First-principles data

Task: estimate the HISS result for an isolated sheet of monoclinic Hf<sub>4</sub>Se<sub>10</sub>Zr in C2/m (2 layers).
Answer: calculated smallest direct gap 2.038 eV